## alpha-WC
DFT-PBEsol results
theoretical E<sub>gap</sub>: 0.00 eV
measured: band gap = 0 eV (a metal, no gap)

## monoclinic Tb<sub>5</sub>S<sub>7</sub> (space group C2/m, monoclinic)
r2SCAN+rVV10 results
incompressibility: 87 GPa